{"compound": "the aqueous conversion of [Ce(C2H3O2)2(H2O)6]⁺ (capped square antiprismatic, doublet, ligand bound by 3 carboxyl O) to [Ce(C2H3O2)2(H2O)5]⁺ (tricapped trigonal prismatic, doublet, ligand bound by 4 carboxyl O)", "system": "balanced by liquid water; ligand, in any protonation state: acetate", "method": "r2SCAN-D4/SMD//B3LYP-D4 with no outer waters", "remark": "not checked against measurements; Ce's f orbital was held fixed, which can move it by several kJ/mol", "standard Gibbs free energy change at 25 °C [kJ mol⁻¹]": -1.3}
{"compound": "aqueous conversion of [CdCl(OH)(H2O)3] (distorted trigonal bipyramidal, singlet) to [CdCl(OH)(H2O)2] (tetrahedral, singlet)", "system": "reaction balanced with liquid water", "method": "PBE0-D3(BJ)/SMD//B3LYP-D4 with no outer waters", "remark": "not checked against measurements", "standard Gibbs free energy change at 25 °C [kJ mol⁻¹]": -6.1}
{"compound": "aqueous conversion of [Pt(SO4)(H2O)3] (square planar, singlet, ligand bound by 1 sulfuryl O) to [Pt(SO4)(H2O)2] (square planar, singlet, ligand bound by 2 sulfuryl O)", "system": "balanced by liquid water; ligand, in any protonation state: sulfate", "method": "ωB97M-V/SMD//B3LYP-D4 with no outer waters", "remark": "not checked against measurements", "standard Gibbs free energy change at 25 °C [kJ mol⁻¹]": 8.9}
{"compound": "the aqueous conversion of [Bi(C2H8NO)(OH)(H2O)5]³⁺ (distorted pentagonal bipyramidal, singlet, ligand bound by 1 alcohol OH, protonated at amine N and coordinated alcohol O) to [Bi(C2H8NO)(OH)(H2O)4]³⁺ (pentagonal pyramidal, singlet, ligand bound by 1 alcohol OH, protonated at amine N and coordinated alcohol O)", "system": "balanced by liquid water; ligand, in any protonation state: ethanolamine", "method": "r2SCAN-D4/SMD//B3LYP-D4 with no outer waters", "remark": "not checked against measurements", "standard Gibbs free energy change at 25 °C [kJ mol⁻¹]": -3.4}
{"compound": "aqueous conversion of [Sn(C2H4NO2)(H2O)2]⁺ (distorted seesaw, singlet, ligand bound by 1 amine N and 1 carboxyl O) to [Sn(C2H5NO2)(OH)(H2O)2]⁺ (seesaw, singlet, ligand bound by 1 carboxyl O, protonated at amine N)", "system": "balanced by liquid water; ligand, in any protonation state: glycinate", "method": "PBE0-D3(BJ)/SMD//B3LYP-D4 with no outer waters", "remark": "not checked against measurements", "standard Gibbs free energy change at 25 °C [kJ mol⁻¹]": 12.2}
{"compound": "the aqueous conversion of [VO(O2)(OH)(H2O)3] (distorted pentagonal bipyramidal, singlet, ligand bound by 2 O) to [VO(O2)(OH)(H2O)2] (trigonal prismatic, singlet, ligand bound by 2 O)", "system": "balanced by liquid water; ligand, in any protonation state: peroxide", "method": "r2SCAN-D4/SMD//B3LYP-D4 with no outer waters", "remark": "not checked against measurements", "standard Gibbs free energy change at 25 °C [kJ mol⁻¹]": -21.2}
{"compound": "aqueous conversion of [Ru(C6H12NO4)(H2O)2]²⁺ (octahedral, doublet, ligand bound by 2 alcohol OH, 1 amine N and 1 carboxyl O, protonated at coordinated alcohol O ×2) to [Ru(C6H12NO4)(H2O)3]²⁺ (octahedral, doublet, ligand bound by 1 alcohol OH, 1 amine N and 1 carboxyl O, protonated at alcohol O and coordinated alcohol O)", "system": "balanced by liquid water; ligand, in any protonation state: bicinate", "method": "LC-ωPBE-D3(BJ)/SMD//B3LYP-D4 with no outer waters", "remark": "not checked against measurements", "standard Gibbs free energy change at 25 °C [kJ mol⁻¹]": 3.5}
{"compound": "aqueous conversion of [Cu(HO2)3(H2O)]⁻ (square planar, doublet, ligand bound by 3 O, protonated at O ×3) to [Cu(HO2)2(H2O2)(OH)(H2O)]⁻ (square pyramidal, doublet, ligand bound by 2 O and 1 OH, protonated at O ×3 and coordinated O)", "system": "balanced by liquid water; ligand, in any protonation state: peroxide", "method": "ωB97M-V/SMD//B3LYP-D4 with no outer waters", "remark": "not checked against measurements", "standard Gibbs free energy change at 25 °C [kJ mol⁻¹]": 23.4}
{"compound": "aqueous conversion of [Ag(NH2OH)(H2O)2]⁺ (trigonal planar, singlet, ligand bound by 1 amine N, protonated at O on N) to [Ag(NH2OH)(H2O)]⁺ (linear, singlet, ligand bound by 1 amine N, protonated at O on N)", "system": "balanced by liquid water; ligand, in any protonation state: hydroxylamine", "method": "ωB97M-V/SMD//B3LYP-D4 with 12 explicit outer waters and a learned potential's vibrations", "remark": "not checked against measurements; unsure by about 10 kJ/mol", "standard Gibbs free energy change at 25 °C [kJ mol⁻¹]": 24.0}
{"compound": "aqueous conversion of [MoO3Cl]⁻ (tetrahedral, singlet) to [MoO2Cl(OH)2]⁻ (trigonal bipyramidal, singlet)", "system": "reaction balanced with liquid water", "method": "r2SCAN-D4/SMD//B3LYP-D4 with no outer waters", "remark": "not checked against measurements", "standard Gibbs free energy change at 25 °C [kJ mol⁻¹]": 16.5}
{"compound": "aqueous conversion of [ZnF(H2O)5]⁺ (octahedral, singlet) to [ZnF(H2O)3]⁺ (tetrahedral, singlet)", "system": "reaction balanced with liquid water", "method": "r2SCAN-D4/SMD//B3LYP-D4 with no outer waters", "remark": "not checked against measurements", "standard Gibbs free energy change at 25 °C [kJ mol⁻¹]": 22.2}
{"compound": "the aqueous conversion of HSO3⁻ (singlet, protonated at O) to HSO3⁻ (singlet, protonated at S)", "system": "ligand, in any protonation state: sulfite", "method": "ωB97M-V/SMD//B3LYP-D4 with no outer waters", "remark": "not checked against measurements", "standard Gibbs free energy change at 25 °C [kJ mol⁻¹]": 0.1}
{"compound": "aqueous conversion of [Sc(C2H6O7P2)(H2O)5]⁺ (capped trigonal prismatic, singlet, ligand bound by 2 phosphoryl O, protonated at alcohol O and phosphoryl O ×2) to [Sc(C2H6O7P2)(H2O)4]⁺ (octahedral, singlet, ligand bound by 2 phosphoryl O, protonated at alcohol O and phosphoryl O ×2)", "system": "balanced by liquid water; ligand, in any protonation state: 1-hydroxyethane-1,1-diphosphonate", "method": "r2SCAN-D4/SMD//B3LYP-D4 with no outer waters", "remark": "not checked against measurements", "standard Gibbs free energy change at 25 °C [kJ mol⁻¹]": -1.2}
{"compound": "the aqueous conversion of [WO(OH)4(H2O)]⁻ (octahedral, doublet) to [WO(OH)4]⁻ (square pyramidal, doublet)", "system": "balanced by liquid water", "method": "ωB97M-V/SMD//B3LYP-D4 with 12 explicit outer waters and a learned potential's vibrations", "remark": "not checked against measurements; unsure by about 10 kJ/mol", "standard Gibbs free energy change at 25 °C [kJ mol⁻¹]": 5.0}
{"compound": "aqueous conversion of [Ga(NH3)3(OH)(H2O)2]²⁺ (octahedral, singlet) to [Ga(NH3)3(OH)(H2O)]²⁺ (trigonal bipyramidal, singlet)", "system": "reaction balanced with liquid water", "method": "LC-ωPBE-D3(BJ)/SMD//B3LYP-D4 with no outer waters", "remark": "not checked against measurements", "standard Gibbs free energy change at 25 °C [kJ mol⁻¹]": -7.5}
{"compound": "aqueous conversion of [Cu(NH2OH)(OH)(H2O)3]⁺ (square pyramidal, doublet, ligand bound by 1 amine N, protonated at O on N) to [Cu(NH2OH)(OH)(H2O)2]⁺ (square planar, doublet, ligand bound by 1 amine N, protonated at O on N)", "system": "balanced by liquid water; ligand, in any protonation state: hydroxylamine", "method": "PBE0-D3(BJ)/SMD//B3LYP-D4 with no outer waters", "remark": "not checked against measurements", "standard Gibbs free energy change at 25 °C [kJ mol⁻¹]": 7.7}